First-principles data

RPBE ΔSCF on r2SCAN+rVV10 geometries run on bare Cu(111), surface Cu atom (bonded to 9 Cu, and to N of the adsorbate; 0.3 Å above the adsorbate-free surface's top heavy atom) beside intact adsorbed SiMe3(NMe2), coverage 1.14 per nm² (remark: its lab check passed, but had no case like this) finished: binding energy of the Cu 2p3/2 photoemission line (zero at the Fermi level, calibrated using one measured line) = 932.38 eV, Cu 2p3/2 relative binding energy (substrate line set to zero) = -0.43 eV